| crystal | symmetry | case | theory | result |
|---|---|---|---|---|
| WMo2Si6 | - | (001)-cut slab, t_film ≈ 10 Å, surface ∥ parent {100}_tet, Ta replacing the outermost Mo | GGA-PBE | E_vac − E_F 4.82 eV |
| Nb2W3C2N3 | P3m1 | - | GGA-PBEsol | density of states within about 0.4 eV of the Fermi energy 0.287 states/eV per atom |